Computed values

Q: What does DFT (r2SCAN) give for tungsten at the Σ5 (310)[001] symmetric tilt grain boundary in fcc rhodium (Rh-site substitution at the loosest site, GB area per solute 0.91 nm²) (remark: this method missed its lab check)?
A: The segregation energy from a substitutional site in bulk Rh (negative if bound) is 0.47 eV.